First-principles data

TiN(100) (bare) vs. a-Si3N4 (NH2: 4.3 nm⁻², NH: 4.3 nm⁻²), initial uptake of tricarbonyl(1,3-cyclohexadiene)ruthenium with no inhibitor, precursor at 10 Pa / transition-state theory on optB88-vdW//r2SCAN+rVV10 (no better than guessing on published processes) (remark: r2SCAN+rVV10 missed its lab check on sticking probabilities; first steps on ideal surfaces, not a film's selectivity; one patch of a glass that a learned potential made; the limits are for a further step that takes 1 s or no time; the slab has a lower form; this approach missed its lab check on selectivity; uptake on TiN(100) may be too high) / lower bound of log10 of the TiN(100)-to-Si3N4 uptake-rate ratio at 150 °C 10.3 / lower bound of log10 of the TiN(100)-to-Si3N4 uptake-rate ratio at 250 °C 8.1 / lower bound of log10 of the TiN(100)-to-Si3N4 uptake-rate ratio at 350 °C 6.6 / log10(r_TiN(100)/r_Si3N4) upper bound (150 °C) 13.2 / log10(r_TiN(100)/r_Si3N4) upper bound (250 °C) 11.3 / log10(r_TiN(100)/r_Si3N4) upper bound (350 °C) 9.5